First-principles data

Q: What does r²SCAN give for Li3MgPd2Ge2 (P-4m2)?
A: The energy width ΔE of the transparent range above the lowest plasmon resonance is 0.00 eV, the hyperbolic window width ΔE is 0.00 eV, the metric chroma (C*) is 73, the CIELAB L* is 85, the colour coordinate a* is 3 and the CIE b* is 73.